First-principles data

We ran PW91 on ordered Hf0.5Ti0.5N (P4/mmm, tetragonal) ((001) biaxial strain, ε∥ = +2%, ε⊥ = 0) and found that its N(E) within ~0.2 eV of EF is 0.426 states/eV per atom and its Fermi velocity averaged over the Fermi surface is 7.127 10⁵ m/s.

When GeHg2SnO5 (P3m1) is calculated with revPBE+D3(BJ), the N(E) within ~0.2 eV of EF is 0.167 states/eV per atom.

When CoCu (P3m1, trigonal) ((0001) in-plane biaxial strain of +1%) is calculated with AM05, the N(E) within ~0.2 eV of EF is 0.846 states/eV per atom, the near-EF spin polarization is -59.68 % and the highest spin moment of any atom is 1.654 μ_B.

We ran rSCAN on AlFeLa2O6 (P4/mmm, tetragonal) (external pressure of 6 GPa) and found that its N(E) within ~0.2 eV of EF is 0.135 states/eV per atom and its near-EF spin polarization is -37.84 %.

When Ba2O6OsTa (P4/mmm, tetragonal) is calculated with PBEsol, the N(E) within ~0.2 eV of EF is 0.389 states/eV per atom.

When ordered Hf0.5Zr0.5Si0.5Ge0.5 (Pmm2, orthorhombic) is calculated with PBE, the N(E) within ~0.2 eV of EF is 0.417 states/eV per atom.

When AlV2Zn (P4/mmm, tetragonal) (constrained to the Mn2ZnAl lattice) is calculated with PBEsol, the N(E) within ~0.2 eV of EF is 0.646 states/eV per atom and the Fermi velocity averaged over the Fermi surface is 3.239 10⁵ m/s.

When fcc Ni is calculated with PBE, the N(E) within ~0.2 eV of EF is 1.696 states/eV per atom, the Fermi velocity averaged over the Fermi surface is 2.794 10⁵ m/s, the near-EF spin polarization is -79.91 %, the Hill shear modulus is 94.30 GPa, the E_Hill is 243.7 GPa and the C11 is 274.1 GPa. Experimentally, it has a shear modulus of 80 GPa, a Young's modulus of 199.5 GPa (soft) and a C11 of 250.8 GPa (fcc, single crystal, 300 K, adiabatic).